Ca2N2F (C2/c), +2% biaxial strain in the (001) plane, other dimensions held by DFT-r2SCAN (remark: without LO-TO splitting) => maximum zone-center phonon frequency (no LO-TO splitting) 1226 cm⁻¹
ZrIr2As2 (I4/mmm) by MS-PBEl (remark: doubtful: it includes the strain energy of another functional's geometry) => formation energy -0.3 eV atom⁻¹
Rb2NbF4 (Fmmm, No. 69) by DFT-PBEsol (remark: doubtful: it relaxed to a cell whose proportions differ from the given one's by over 8%) => volume per atom 18 Å3/atom
AgGaPH (P3m1, No. 156), on the lattice of KGaPH by evGW@r²SCAN => theoretical minimum vertical band gap 1.671 eV
KLaAg2I6 (R3) by DFT-r2SCAN => density ρ 4.814 g cm⁻³, mean distance to the closest neighbouring atom 3.133 angstrom, lattice parameter a 7.974 angstrom, c 21.70 angstrom, average distance from the Ag site to its 6 nearest neighbors 3.096 angstrom
W2SeS2Te (Cm, No. 8) by r²SCAN+rVV10 => hole effective mass (harmonic mean over directions) 1.842 m0, highest Γ-point phonon frequency of the simulation cell 416.8 cm⁻¹, formation energy referenced to the Imm2 phases of W2S3Te and W2Se3Te 5.652 meV/atom
K2CaTa2O7 (I4/mmm, No. 139) by r²SCAN+D3(BJ) (remark: without LO-TO splitting) => maximum zone-center phonon frequency (no LO-TO splitting) 819 cm⁻¹
La2Ir2Ni (Immm, No. 71) by HSE03 => theoretical band gap 0.0 eV
In4P3Bi (P-43m) by DFT-r2SCAN => wavenumber of the lowest-lying optical phonon at the Brillouin zone centre (negative if imaginary) 47.61 cm⁻¹, direction-averaged lattice contribution to the thermal conductivity at 300 K 10.15 W/m·K, isotopically pure lattice thermal conductivity κ_pure at 300 K, averaged over x, y and z 10.17 W/m·K
TaMo2 (Fd-3m) by DFT-r2SCAN => density of states N(E) averaged over approximately EF ± 0.2 eV 0.932 states/eV per atom, direction-averaged Drude plasma frequency 4.235 eV, ρ × λ (directional average) 10.09 10⁻¹⁶ Ω m²
K2AgIrCl6 (P-3m1) by MACE-MPA-0 (machine-learned potential) => wavenumber of the lowest-lying optical phonon at the Brillouin zone centre (negative if imaginary) -30.32 cm⁻¹
ZrZnSn (P63/mmc) by DFT-HSE06 => formation energy -0.3 eV atom⁻¹
CaSi2Al2 (P4/nmm), on the lattice of CaGa2Al2 by DFT-HSE06 => density of states N(E) averaged over approximately EF ± 0.2 eV 0.455 states/eV per atom
Ga3Al4Sb7 (R3m) by PET-MAD-S 1.6+D3(BJ) (machine-learned potential) => GH 26.86 GPa, E_Hill 68.77 GPa, C11 94.28 GPa, C12 34.09 GPa, C13 28.04 GPa, C33 100.5 GPa
Tl2PdHgBr6 (C2/m), on the lattice of Tl2PdHgCl6 by DFT-PBEsol => theoretical band gap 0.9 eV
Hg2SeTe (P3m1, No. 156) by rev-vdW-DF2 => volume per atom 34 Å3/atom
TaWN (P4/nmm) by PET-OMAD-S (machine-learned potential) (remark: without LO-TO splitting) => maximum zone-center phonon frequency (no LO-TO splitting) 615 cm⁻¹
Ag2CdGeS4 (I-42m, No. 121) by PET-MAD-S 1.6+D3(BJ) (machine-learned potential) => volume per atom 23 Å3/atom
AlS (P63/mmc) by HSE06+BSE => exciton binding energy (lowest direct state) 0.459 eV, lowest optically allowed excitonic transition energy 2.801 eV, BSE refractive index at 589 nm 2.737
AlPTe3Se (P1, No. 1) by SevenNet-l3i5 (machine-learned potential) => volume per atom 32 Å3/atom
Fe2AlSi (Fm-3m, No. 225) by PBEsol+DMFT => highest long-lived on-site d-electron moment in the paramagnetic (PM) phase 0.190 Bohr magnetons, highest instantaneous on-site magnetic moment of the d electrons 1.589 Bohr magnetons, quasiparticle mass enhancement 1/Z 1.351
PdCuS2 (Pmna) by DFT-r2SCAN => bulk resistivity at room temperature 31 uOhm cm
CsRbTe2 (Pmc21), +2% biaxial strain in the (001) plane by DFT (LDA) => volume per atom 39 Å3/atom
CdZnSe2 (R3m, No. 160), +1% biaxial strain in the (0001) plane by DFT-PBEsol => volume per atom 25 Å3/atom
MnFeZn4 (P4/mmm, No. 123), +0.8% uniaxial strain along [100] by vdW-DF => density of states N(E) averaged over approximately EF ± 0.2 eV 0.546 states/eV per atom, spin polarisation near the Fermi level -28.89 %, highest spin moment of any atom 3.083 Bohr magnetons
MgCd2C3N6 (C2/m, No. 12) by PET-OMAD-S (machine-learned potential) => volume per atom 12 Å3/atom
Ca2Al2Se5 (P-3m1, No. 164) by rVV10 => wavenumber of the lowest-lying optical phonon at the Brillouin zone centre (negative if imaginary) 37.18 cm⁻¹
Ge9C (R3m, No. 160), +1.6% uniaxial strain along [0001], other dimensions held by DFT-PBEsol => theoretical band gap 0.0 eV
K2ZrRuO6 (Amm2, No. 38) by MACE-MPA-0 (machine-learned potential) => wavenumber of the lowest-lying optical phonon at the Brillouin zone centre (negative if imaginary) 65.89 cm⁻¹
Hg2ZnSeTe2 (Cm, No. 8) by DFT-HSE06 => theoretical minimum vertical band gap 0.439 eV
InGa3Te3S (P3m1, No. 156) by HSE06+D3 => theoretical minimum vertical band gap 1.303 eV
RbTlS (P3m1, No. 156) by PET-OMat-S (machine-learned potential) => formation energy -0.7 eV atom⁻¹